Crystal, Space group, Case, Functional, Remark, Result, experiment
Sn₃InO, Pm3̄m, -1% (001) biaxial strain, r²SCAN, -, lowest optical phonon at the zone centre (negative if imaginary) -217.9 cm⁻¹, -
Ca₂PtO₄, Cmmm, -, rMS-RPBEl, -, volume 15.0 Å³/atom, -
GaAl₃P₃Sb, Cm, -3% uniaxial deformation along [010], HSE, -, calculated band gap 0.78 eV, -
Cu2MgSiSe2Te2, Fmm2, -, PET-OMat-S+D3(BJ) (machine-learned potential), -, volume 24.1 Å³/atom, -
LaAuCuGa, R3m, -, vdW-DF-cx, -, formation energy -0.49 eV/atom, -
La3YO, Pm-3m, at 1 GPa, LDA, -, density of states within about 0.2 eV of the Fermi level 0.754 states/eV per atom, -
InZn5, P4/mmm, -, r²SCAN, -, density of states within about 0.2 eV of the Fermi level 0.281 states/eV per atom, -
AlGaSnI₆, R3, -, r2SCAN+D3(BJ), -, volume 41.0 Å³/atom, -
Al₂Te₃, Cc, under 1.5 GPa pressure, GGA-PBEsol, -, static dielectric constant 11.8, -
InGa₃Sb₄, R3m, -, HSE, -, calculated smallest direct gap 0.339 eV, "Ga0.75In0.25Sb (alloy, F-43m): band gap = 0.5 eV (polycrystal, 300 K, electrical and optical)"
Ca₃AlO₄F, I4/mcm, -, optB88-vdW, doubtful: it includes the strain energy of another functional's geometry, formation energy -3.48 eV/atom, -
Li₂Bi₂O₂SSe, P4mm, -, AFQMC, -, cohesive energy 3.674 eV/atom, -
HfTiCu, I4mm, -, GGA-PBEsol, -, elastic Debye temperature 322.6 K, -
ZrSn₂S₃Se₃, P3m1, -0.75% uniaxial deformation along [112̄0], r2SCAN+D3(BJ)-ATM, -, volume 24.6 Å³/atom, -
BaPt₃Cu₂, P6/mmm, -, LAK, -, density of states within about 0.2 eV of the Fermi level 0.378 states/eV per atom, -
NbNi₅, Cmmm, -, HISS, -, volume 11.3 Å³/atom, -